First-principles data

Task: estimate the r2SCAN result for dipalladium silicide (P-62m) (remark: not checked against measurements; the crystal distorts easily, so it may depend on the cell; may depend on the cell's size).
Answer: EFP(Si) for a non-interacting vacancy and interstitial 2.09 eV

Task: estimate the r2SCAN result for an In atom (bonded to 5 O; 3.95 Å from the defect) at interstitial H (charge -1; as H on metal; nearest metals In at 1.8 Å, In at 2.1 Å, In at 3.1 Å, In at 3.5 Å and In at 3.7 Å) in a-InGaO (In:Ga = 3:1) (remark: such values missed their lab check, which had only other elements; a learned potential made the glass; usually not the lowest form at this charge).
Answer: ¹¹⁵In quadrupole coupling C_Q (eQV_zz/h) 238 MHz and asymmetry parameter η of the electric field gradient tensor 0.48

Task: estimate the PBE0-D3(BJ)//ωB97X-D3(BJ) result for gaseous SiH2(OSiMe3) (name: dihydrido(trimethylsiloxo)silicon) (remark: not checked against measurements).
Answer: vertical IP 7.89 eV, adiabatic ionization potential 6.75 eV, VEA 0.47 eV, adiabatic electron affinity (AEA) 1.20 eV and first VDE of the corresponding monoanion 1.95 eV

Q: What does RPBE//rev-vdW-DF2 give for the reaction 1/2 [Cu(Me-amd)]2(g) + [AlI3]2(g) + 5/2 H2(g) → CuAl2(s) + CH3CHNCH3(g) + HCN(g) + 6 HI(g) (Me-amd: N,N'-dimethylacetamidinate) (remark: this method missed its lab check, putting depositions too far uphill)?
A: The electronic energy change of the reaction, ΔE is 6.52 eV, the ΔG_rxn (200 °C, each gas at 1 bar) is 3.10 eV, the ΔG_rxn (300 °C, each gas at 1 bar) is 2.48 eV and the ΔG_rxn (400 °C, each gas at 1 bar) is 1.87 eV.

Task: estimate the CCSD(T)//PBE0-D3(BJ) result for the gas-phase reaction GeF(OH)3 → Ge(OH)3 + F.
Answer: ΔH_diss(298 K) of the bond 542.8 kJ/mol

Q: What does scalar-relativistic r2SCAN give for an isolated pair of neutral He and La atoms (lowest electronic state found, the interaction energy over the bare nuclei's repulsion) (remark: not checked against measurements)?
A: The screening function at r = 0.35 Å is 0.143, the screening function at r = 0.4 Å is 0.118, the screening function at r = 0.45 Å is 0.0997 and the screening function at r = 0.5 Å is 0.0846.

Task: estimate the r2SCAN ΔSCF on r2SCAN+rVV10 geometries result for a Cl atom (in AlCl2; bonded to Al, and to Ru of the surface) of reacted AlCl3 (split into AlCl2 (on Ru) and Cl (on Al and Ru)) on clean RuAl(110) (at a coverage of 1.00/nm²) (remark: its lab check passed, but had no case like this; other products may be lower).
Answer: Cl 2p3/2 XPS peak position on a Fermi-referenced binding-energy scale calibrated with one measured line 198.69 eV

Task: estimate the scalar-relativistic MP2 result for a pair of neutral Ti and Sb atoms in vacuum (CM-frame energies, classical scattering off the repulsive wall of the lowest electronic state found) (remark: not checked against measurements; less sure, as one determinant describes the pair poorly).
Answer: σm at 100 eV 4.66 Å², σm at 300 eV 2.82 Å², σm at 1000 eV 1.45 Å² and σm at 3000 eV 0.743 Å²

Q: What does ωB97M-V//ωB97X-D3(BJ) give for the gas-phase dissociation GaMe2(OiPr) → GaMe(OiPr) + CH3 (remark: not checked against measurements)?
A: The dissociation energy at 0 K is 3.21 eV.

Task: estimate the r2SCAN+rVV10 result for polar orthorhombic (Pca21) Hf0.5Zr0.5O2 with Sn on 6.25% of the cation sites ((001) film at -2% biaxial strain, one quasi-random Hf15Zr15Sn2O64 cell, single domain, axis 1 the long one and 3 along the polarization as counted from fluorite) (remark: not checked against measurements).
Answer: elastic modulus C11 454 GPa, elastic modulus C22 409 GPa, elastic modulus C33 419 GPa, elastic modulus C23 150 GPa, elastic modulus C13 136 GPa and elastic modulus C12 199 GPa

Task: estimate the r2SCAN+rVV10 result for cation–anion codoped Pca2₁ HfO2 (V on 3.12% of cation sites, N on 1.56% of anion sites) (zero external stress, one Hf31VO63N SQS supercell, one domain, index 1 for the long axis and 3 for the polar axis, pointing along P relative to fluorite) (remark: not checked against measurements).
Answer: elastic modulus C11 361 GPa, elastic modulus C22 399 GPa, elastic modulus C33 396 GPa, elastic modulus C23 123 GPa, elastic modulus C13 98 GPa and elastic modulus C12 131 GPa

Q: What does transition-state theory on rev-vdW-DF2//r2SCAN+rVV10 give for trimethoxy(phenyl)silane adsorbed on Cu(111) (clean surface) (surface cell area 1.48 nm²) (remark: this method missed its lab check on desorption)?
A: The Ea(molecular desorption, 250 °C) in the Arrhenius rate law is 0.81 eV, the log10 k_des (k_des in s⁻¹) for desorption of the intact molecule at 150 °C is 9.7, the log10 k_des (k_des in s⁻¹) for desorption of the intact molecule at 250 °C is 11.5 and the log10 k_des (k_des in s⁻¹) for desorption of the intact molecule at 350 °C is 12.8.

Q: What does PBEsol ΔSCF on r2SCAN geometries give for a Ti atom (bonded to 1 O at 1.80 Å and 5 N at 2.08 to 2.27 Å; in the electrode's outer plane) in a stack of amorphous Al2O3 between TiN(001) electrodes with 5.2 more O per nm² (remark: atoms' shifts narrowly missed their lab check; one small model of the interface; the stack has a lower, rebuilt form)?
A: The Fermi-level-referenced Ti 2p3/2 binding energy (calibrated with one measured line) is 456.26 eV, the Ti 2p core-level shift (CLS) with respect to the mean line inside the electrode is 0.78 eV, the Ti 2p core-level shift in the initial-state approximation, referenced to the mean line inside the electrode is 0.48 eV and the final-state term of ΔEB(Ti 2p) relative to the mean EB in the electrode interior is 0.30 eV.

Q: What does harmonic transition-state theory on r2SCAN+rVV10//rev-vdW-DF2 give for the step CoH* + H* → Co* + H2* on the Al/Co-terminated CoAl(110) surface (remark: the same calculation in rev-vdW-DF2 missed its lab check on barriers; the energy of spin polarization is rev-vdW-DF2's; the program warned about an electronic state; may be too high, as its change with spin is borrowed; probably too high; only an estimate, as no saddle converged; the slab's lower magnetic state isn't used)?
A: The log10 k_fwd (s⁻¹ per site, unit coverages) at 200 °C is 1.4, the log10 k_fwd (s⁻¹ per site, unit coverages) at 300 °C is 4.1, the log10 k_fwd (s⁻¹ per site, unit coverages) at 400 °C is 6.0 and the base-10 logarithm of the per-site reverse rate constant in s⁻¹ at 300 °C and unit coverages is 12.8.

Q: What does LAK on r2SCAN geometries give for an In atom (bonded to 5 O; 3.33 Å from the defect) (the lower in coupling of 2 such) at an O vacancy holding one H (charge -1; as H on metal; the missing O was bonded to 2 In, 1 Ga and 1 Zn; nearest metals In at 2.0 Å, Zn at 2.0 Å, Ga at 2.5 Å, In at 2.6 Å and Zn at 3.1 Å) in amorphous InGaZnO_x (In/Ga/Zn molar ratio 1/3/6) (remark: such values missed their lab check, which had only other elements; a learned potential made the glass; the structure isn't a minimum in HSE06; metals trap two of the electrons, and in HSE06 such forms are almost never as stable as charge +1; includes a lasting rearrangement of the glass; the sign means little, as η is near 1)?
A: The ¹¹⁵In quadrupole coupling C_Q (eQV_zz/h) is -205 MHz.

Task: estimate the r2SCAN result for aluminium (Fm-3m) (remark: not checked against measurements).
Answer: bulk ballistic conductance per unit area along [10-1] at 300 K 1.37 ×10¹⁵ S/m²

Q: What does r2SCAN give for the antipolar Pbca polymorph of ZrO2 co-substituted with lanthanum (6.25% of metal sites) and gallium (6.25% of metal sites) and compensated by oxygen vacancies (3.12% of oxygen sites) (zero stress, one Zr28La2Ga2O62 special quasirandom structure (SQS)) (remark: not checked against measurements)?
A: The min(apc, bpc, cpc) is 5.087 Å, the middle pseudocubic lattice parameter is 5.150 Å and the longest cell edge in the pseudocubic setting is 5.244 Å.

Task: estimate the DD-RSH-CAM result for Na at an interstitial site in FeSi-type ruthenium monosilicide (P213) (remark: this charge state isn't settled).
Answer: shortest Na–Si bond length, q = +1 2.27 Å

Task: estimate the r2SCAN result for a Ga atom (bonded to 4 O; 3.16 Å from the defect) at an O vacancy holding one H (charge -1; as H on metal; the missing O was bonded to 2 In and 1 Zn; nearest metals In at 1.9 Å, In at 2.0 Å, In at 2.6 Å, Ga at 3.2 Å and Ga at 3.3 Å) in InGaZnO4 quenched into the amorphous state at 270 K ps⁻¹ (remark: such values missed their lab check; a learned potential made the glass; metals trap two of the electrons, and in HSE06 such forms are almost never as stable as charge +1; includes a lasting rearrangement of the glass).
Answer: NQCC C_Q for Ga-71 -7.4 MHz and asymmetry parameter η of the electric field gradient tensor 0.53

Task: estimate the r2SCAN+rVV10//rev-vdW-DF2 result for the reaction H2* → 2 H* on Si-terminated tetragonal MoSi2(112) precovered with 14.5 O per nm² (supercell area of 1.24 nm²) (remark: the same calculation in rev-vdW-DF2 missed its lab check on clean surfaces' barriers; the surface itself rearranges; the layer has a lower arrangement that the search missed; may include a further rebuilding of the surface).
Answer: activation energy from the adsorbed reactant 1.18 eV and reverse Ea relative to isolated adsorbed products 2.23 eV

Task: estimate the transition-state theory on ωB97M-V//r2SCAN+rVV10 result for the reaction O-H* + Hf(NMe2)4 → O-Hf(NMe2)3* + HNMe2 (Hf(NMe2)4 = tetrakis(dimethylamido)hafnium) on beta-Si3N4 (0001) with 6.0 OH and 6.0 NH groups per nm² (1.50 nm² periodic slab, gas held at 10 Pa) (remark: r2SCAN+rVV10 missed its lab check on sticking probabilities; a lower path may exist; the slab has a lower form).
Answer: log k (base 10, k in s⁻¹) for the surface reaction from the adsorbed state at 250 °C 12.5, log10 of the backward rate constant (s⁻¹) at 250 °C 5.4 and log10 of the reactive sticking probability at 250 °C 0.0

Q: What does r2SCAN+rVV10 give for initially bare AlN(10-10), after adsorbing 9.7 HF per nm² (0.93 nm² cell) (remark: a rebuilt layer, which a real surface needn't reach)?
A: The Q_Bader (mean) of added F bound to 1 Al is -0.89 e and the average F–Al bond length of added F bonded to 1 Al is 1.675 Å.

Q: What does optB88-vdW//rev-vdW-DF2 give for AlH3(N(CH3)3) on the Al/Ir-terminated IrAl(110) surface (remark: the same calculation in rev-vdW-DF2 missed its lab check)?
A: The ΔE_ads (negative for stable adsorption) is -3.49 eV and the E_form using solid Al and CH4, NH3 and H2 gases as references is -1.10 eV.

Task: estimate the PBEsol result for polar orthorhombic (Pca21) Hf0.5Zr0.5O2 with Ce on 12.5% of the cation sites ((111) film at -2% biaxial strain, one quasi-random Hf14Zr14Ce4O64 cell, single domain, axis 1 the long one and 3 along the polarization as counted from fluorite) (remark: not checked against measurements).
Answer: stress-form piezoelectric constant (e33) -1.90 C/m2, stress-form piezoelectric constant (e31) -0.97 C/m2, stress-form piezoelectric constant (e32) -1.53 C/m2, stress-form piezoelectric constant (e15) -0.04 C/m2 and stress-form piezoelectric constant (e24) 0.84 C/m2

Q: What does LAK on r2SCAN geometries give for an O atom (bonded to 1 In, 1 Ga and 1 Zn; 2.75 Å from the defect) at interstitial H (charge -1; as H on metal; nearest metals Zn at 1.6 Å, Zn at 2.0 Å, Ga at 2.5 Å, In at 3.2 Å and In at 3.2 Å) in amorphous InGaZnO_x (In/Ga/Zn molar ratio 4/2/3) (remark: such values missed their lab check; a learned potential made the glass; usually not the lowest form at this charge)?
A: The electric quadrupole coupling constant C_Q of the O-17 nucleus is -2.60 MHz.

Task: estimate the PBEsol on rescaled r2SCAN geometries result for Br trapped at a vacancy of Si in TiSi2 (Fddd) (Br next to 5 Ti and 9 Si) (remark: not checked against measurements).
Answer: vacancy trapping energy of interstitial bromine neglecting zero-point energy (positive when trapping is favorable) 5.29 eV and trapping energy of interstitial bromine at the vacancy (positive if trapping is favourable, including r2SCAN zero-point energy) 5.28 eV

Q: What does transition-state theory on r2SCAN-D4//PBE0-D3(BJ) with Lindemann falloff give for the gas-phase reaction Ta(CH3)3Cl2 → Ta(CH2)(CH3)Cl2 + CH4 (remark: the same calculation in ωB97M-V missed its lab check on main-group rates)?
A: The log10(k/s⁻¹) at 300 °C and 100 Pa N2 is -0.5.

Task: estimate the r2SCAN+rVV10 result for a 6-atom Mg cluster on graphene (lowest form found, unreacted with the surface) (remark: this method missed its lab check; a larger cell may hold a lower, longer shape).
Answer: per-atom dissociation energy of the supported cluster into isolated adatoms 0.49 eV, E_(N−1) + E1 − EN (adsorbed clusters and isolated adatom) 0.59 eV, energy per atom relative to the bulk metal 1.18 eV, mean adsorption energy per atom relative to free atoms (positive = exothermic) 0.63 eV, E_frag (4 + 2 atoms, fragments adsorbed) 1.28 eV and E_frag (3 + 3 atoms, fragments adsorbed) 1.77 eV

Task: estimate the HSE06 on r2SCAN geometries result for a Ga atom (neighbours O at 1.83, 1.90, 2.00 and 2.03 Å; nearest metal Ga at 2.74 Å; 1.71 Å from the defect) at an O vacancy (charge +1; the missing O was bonded to 3 Ga; nearest metals Ga at 1.7 Å, Ga at 1.7 Å, Ga at 1.8 Å, Ga at 3.7 Å and Ga at 3.7 Å) in amorphous Ga2O3 (remark: not checked against measurements; a learned potential made the glass; this method's Ga and In couplings were 30 to 70% too small in two measured radicals; the isotropic part lacks core polarization; this form is never the stable one in HSE06).
Answer: isotropic hyperfine parameter for ⁶⁹Ga 1127 MHz, ⁶⁹Ga principal hyperfine coupling (smallest in magnitude) 1084 MHz, gallium-69 principal hyperfine parameter A of intermediate magnitude 1087 MHz and largest-magnitude principal value of the ⁶⁹Ga hyperfine tensor 1210 MHz

Q: What does scalar-relativistic r2SCAN give for a pair of neutral H and Xe atoms in vacuum (pair energy minus the sum of the isolated-atom energies, lowest state found) (remark: not checked against measurements)?
A: The interaction potential at an internuclear distance of 1.2 Å is 7.197 eV, the interaction potential at an internuclear distance of 1.3 Å is 5.007 eV, the interaction potential at an internuclear distance of 1.4 Å is 3.538 eV, the interaction potential at an internuclear distance of 1.5 Å is 2.530 eV, the interaction potential at an internuclear distance of 1.6 Å is 1.822 eV and the interaction potential at an internuclear distance of 1.8 Å is 0.945 eV.

Task: estimate the r2SCAN-D4//ωB97X-D3(BJ) result for the gas-phase dissociative electron attachment e⁻ + V(iPr)Cl3 → VCl3 + iPr⁻ (remark: not checked against measurements).
Answer: thermochemical threshold at 0 K 2.19 eV

Task: estimate the rev-vdW-DF2//r2SCAN+rVV10 result for the reaction BuCCH → C6H9* + H* (by C-H scission; BuCCH = 1-hexyne) on W(110) (clean surface) (surface cell area 1.13 nm²) (remark: not checked against measurements).
Answer: ΔEr for forming the adsorbed products from the non-interacting reactants -4.60 eV